Calculated properties

Q: What does DFT-HSE06 give for Lu4Sr3O9 in R32, no. 155?
A: The calculated electronic band gap is 4.7 eV.

Task: estimate the DFT-r2SCAN result for BeSnSb2 in I-42d.
Answer: calculated electronic band gap 0.3 eV

Task: estimate the DFT (LDA) result for tetragonal Fe2B in I4/mcm, no. 140.
Answer: calculated electronic band gap 0.0 eV
Experiment gives it a band gap of 0 eV (a metal, no gap).

Task: estimate the PBEsol+DMFT result for the GaNiRuMn(110) surface in F-43m, no. 216 (film thickness 8.3 Å).
Answer: calculated electronic band gap 0.0 eV

Task: estimate the DFT-r2SCAN result for the Rh3W(100) surface in I4/mmm, no. 139 (film thickness 5.7 Å).
Answer: calculated electronic band gap 0.0 eV

Task: estimate the HSE12s result for BaLaCuS3 in P21/m.
Answer: calculated electronic band gap 1.8 eV

Q: What does DFT-HSE06 give for CGeSi3 in Imm2, no. 44?
A: The calculated electronic band gap is 0.0 eV.

Q: What does DFT-HSE06 give for the Ba2NH(11-20) surface in P-3m1, no. 164 (film thickness 5.8 Å)?
A: The calculated electronic band gap is 1.2 eV.

Task: estimate the HSEsol result for the (110) surface of TiTa2Ru4Al in P4/mmm (10.9 Å film).
Answer: calculated electronic band gap 0.0 eV

Q: What does DFT-HSE06 give for Sr4MgZnSb3As in Cm?
A: The calculated electronic band gap is 1.3 eV.

Q: What does DFT-PBEsol give for Rb5KAsBi in P3m1, no. 156?
A: The calculated electronic band gap is 0.0 eV.

Q: What does r2SCAN+D3(BJ) give for ordered ReSe0.5Te1.5 in P-1, no. 2?
A: The calculated electronic band gap is 0.5 eV.

Task: estimate the rev-vdW-DF2 result for CoPS3 in C2/m, no. 12 (remark: doubtful: the cells may differ in a second way, such as a distortion that only some of them made, so their differences needn't come from the stated change).
Answer: calculated electronic band gap 0.0 eV

Q: What does DFT (LDA) give for InAl2P2As in P63mc?
A: The calculated electronic band gap is 0.8 eV.

Task: estimate the DFT-PBEsol result for MoPd4 in R-3m.
Answer: calculated electronic band gap 0.0 eV

Task: estimate the DFT-HSE06 result for the (100) surface of Hf4RuRh3 in I4/mmm (11.3 Å film).
Answer: calculated electronic band gap 0.0 eV

Q: What does DFT-HSE06 give for the Tl2FrCl3(100) surface in I4/mmm, no. 139 (film thickness 7.0 Å)?
A: The calculated electronic band gap is 3.7 eV.

Q: What does DFT-PBEsol give for the AlGa2Ir3(110) surface in P4/mmm, no. 123 (film thickness 8.5 Å)?
A: The calculated electronic band gap is 0.0 eV.

Task: estimate the DFT-HSE06 result for NaCuAgPS4 in I-4.
Answer: calculated electronic band gap 3.0 eV

Task: estimate the GW (G0W0 from PBE) result for ordered Sn0.5Ge0.5C in P-4m2, no. 115.
Answer: calculated electronic band gap 1.8 eV

Q: What does HISS give for Al5Cu4Rh in P4/m, no. 83?
A: The calculated electronic band gap is 0.0 eV.

Q: What does DFT-r2SCAN give for the (11-20) surface of CaAuAs in P63mc (8.8 Å film)?
A: The calculated electronic band gap is 1.1 eV.

Task: estimate the DFT-HSE06 result for the NiPdCo3Fe5(110) surface in P4mm, no. 99 (film thickness 3.8 Å).
Answer: calculated electronic band gap 0.0 eV

Task: estimate the HSEsol result for Rh2EuGe2 in I4/mmm, no. 139.
Answer: calculated electronic band gap 0.0 eV